Calculated properties

* Ni₅AgCu₄In₂ (Cm): HSE06 hybrid DFT volume 13.1 Å3/atom
* CsK₂Ag₃C₆ (C2/m), in the unit cell of RbK₂Ag₃C₆: r2SCAN meta-GGA m_h* (harmonic average over directions) 0.947 m₀
* Np2Ni2In (P4/mbm), +3.6% uniaxial strain along [110], other dimensions held: DFT (PBEsol) (remark: not the ground state; doubtful) E_strain 9.950 meV/atom
* Ti₆Co₅Pd (Immm): MACE-MPA-0 (machine-learned potential) Voigt–Reuss–Hill shear modulus 28.96 GPa, polycrystalline Young's modulus (Hill) 81.87 GPa, VRH Poisson's ratio 0.413, longitudinal sound speed in the polycrystalline material 5.313 km/s, isotropic aggregate V_S 2.043 km/s, elastic-constant Debye temperature T_D 288.1 K
* Nb₄InSnC₂ (P6̄m2): PET-OMAD-S (machine-learned potential) bulk modulus B_0 153 GPa
* Ge2SiN4 (I-42d), +2% uniaxial strain along [001]: GW (G₀W₀@r²SCAN) E_onset (α = 10 μm⁻¹) 5.954 eV, reflectivity at 589 nm 12.91 %, refractive index at 589 nm 2.122, extinction coefficient k at 589 nm 0.000, refractive index at 193 nm 2.598, extinction coefficient k at 193 nm 0.231
* Ta2NiAs (P21/m), +2% biaxial strain in the (100) plane, other dimensions held: DFT (PBEsol) D(E) averaged from about 0.2 eV below to about 0.2 eV above E_F 0.549 states/eV per atom, E_strain 17.50 meV/atom, mean biaxial stress (tension positive) 9.003 GPa
* FeAgO₄ (I4̄), -0.8% biaxial strain parallel to (100): r2SCAN meta-GGA D(E) averaged from about 0.2 eV below to about 0.2 eV above E_F 0.341 states/eV per atom, spin polarization P close to the Fermi level 60.98 %, largest local magnetic moment (spin contribution) 1.101 Bohr magnetons